MgCd2Zn4O7 (Cm, #8), neutral Cd vacancy (site 2 of 2), 42-atom supercell by r2SCAN meta-GGA → calculated widest gap in the density of states around EF 1.499 eV, calculated energy gap between occupied and unoccupied states 0.000 eV
Ni3Sn2(10-11) surface (R-3m, #166), 8.8 Å slab by HISS → D(E) averaged from about 0.2 eV below to about 0.2 eV above EF 0.415 states/eV per atom
Ti2HgBr4(010) surface (C2/m, #12), 5.2 Å slab by DFT (PBEsol) → CBM depth below vacuum 3.74 eV
Ti5MoCu2(100) surface (I4/mmm, #139), 11.1 Å slab by r2SCAN meta-GGA → D(E) averaged from about 0.2 eV below to about 0.2 eV above EF 1.399 states/eV per atom